{"compound": "bixbyite In2O3", "space_group": "Ia-3", "system": "N on O's site next to a vacancy of In, charge +2, on the In site with 6 O at 2.13 to 2.23 Å, atom: O with 1 N at 1.26 Å and 1 In at 2.39 Å, 1.3 Å from the defect", "method": "PBEsol ΔSCF on r2SCAN geometries", "remark": "such values missed their lab check; less sure, as charge may have moved towards the hole", "O 1s BE shift vs. pristine crystal [eV]": 3.61}
{"compound": "amorphous InGaZnO4 capped with amorphous HfO2", "system": "mean line of the regular O atoms inside the amorphous HfO2 in a stack", "method": "PBEsol ΔSCF on HSE06 geometries", "remark": "one small model of the interface; the band offset between the layers probably has the wrong sign", "ΔBE(O 1s) vs. the amorphous InGaZnO4 interior mean [eV]": -0.61}